At the LAK on r2SCAN geometries level, an O atom (bonded to 2 In and 1 Ga; to 1 In, 1 Ga and 1 Zn without the defect; 3.49 Å from the defect) at interstitial H (charge +1; as a hydroxyl; nearest metals Ga at 2.5 Å, Ga at 2.7 Å, In at 2.8 Å, Ga at 3.3 Å and Ga at 3.9 Å) in reduced-density amorphous InGaZnO4 (ρ = 4.75 g cm⁻³) (remark: such values missed their lab check; a learned potential made the glass; includes a lasting rearrangement of the glass) shows a NQCC C_Q for ¹⁷O of -4.56 MHz.